Computed values

monoclinic LaAlTeSe (No. 6), 1:1 superlattice
functional: r²SCAN+D3(BJ)
remark: doubtful: it includes the strain energy of another functional's geometry
ΔEf: -1.35 eV atom⁻¹

tetragonal Al6BiSbTe4 (No. 123), 1:1 superlattice
functional: BEEF-vdW
remark: doubtful: it includes the strain energy of another functional's geometry
ΔEf: -0.05 eV atom⁻¹